Computed values

Crystal  Space group  Case  Method  Remark  Result  observed
AgSbSe  Pnma  -  r2SCAN meta-GGA  -  volume per atom 29.5 A^3/atom  -
La3RhS2  I4/mmm  -  HSE06 hybrid DFT  -  ΔHf -1.82 eV per atom  -
VMoCr2C2  Pm  -  rMS-RPBEl  -  volume per atom 10.7 A^3/atom  -
6H-SiC  P63mc  started as P63mc (form 1)  TPSS  doubtful: it includes the strain energy of another functional's geometry  ΔHf -0.37 eV per atom  formation enthalpy -65.2 kJ/mol (6H, 298 K)
YVIr2Sb2  Pmn2_1  -  DFT (PBEsol)  -  ΔHf -0.63 eV per atom  -
CaFePtSi2  I-4m2  -  DFT (PBEsol)  -  ΔHf -0.78 eV per atom  -
CrNi6Sn  P4/mmm  -  DFT (PBEsol)  -  ΔHf -0.11 eV per atom  -
RuAgF6  R-3  ε_[0001] = -2.4%, uniaxial  PET-OMat-S (machine-learned potential)  -  volume per atom 16.7 A^3/atom  -
Y4Hf3  I4/mmm  +2% biaxial strain in the (001) plane  HSE06 hybrid DFT  -  calculated band gap 0.00 eV  -
WAs2  I4/mcm  -  SevenNet-l3i5 (machine-learned potential)  -  ΔHf -0.01 eV per atom  -
C5H4N2O3S2  P-1  biaxial ε∥ = -1.2%, (001) plane  rVV10  doubtful: the cell isn't fully relaxed  electron effective mass m* 2.35 m_0  -
C7H6N4Se  P-1  -  DFT-LDA  -  calculated minimum direct band gap 1.894 eV  -
In2Al5Sb6As  R3m  biaxial ε∥ = -3%, (0001) plane  r2SCAN-L  -  energy relative to the unstrained structure 19.74 meV per atom; average in-plane stress (tensile positive) -3.652 GPa  -
La3Y3P2As4  C2  ε_[010] = +1.5%, uniaxial  SevenNet-0 (machine-learned potential)  -  energy relative to the unstrained structure 1.346 meV per atom; uniaxial normal stress (compression negative) 1.089 GPa  -
W4Ru2CoCu  Amm2  -  rev-vdW-DF2  doubtful: it includes the strain energy of another functional's geometry  ΔHf 0.13 eV per atom  -
Ta3MoC4  Pm-3m  -  DFT-LDA  doubtful: it includes the strain energy of another functional's geometry  ΔHf -0.48 eV per atom  -